additional O atom in a-W64B20N16, individual cell, highest-lying saddle on the easiest path for long-range transport, local environment: W at 1.93, 1.98, 2.10 Å / DFT (r2SCAN) (remark: a learned potential made the glass) / ν_imag of O, frozen host, lowest of three modes: 233 cm^-1 / frozen-host O vibrational frequency ν_2 (second of three in ascending order): 566 cm^-1 / highest of the three O vibrational frequencies with host atoms fixed: 669 cm^-1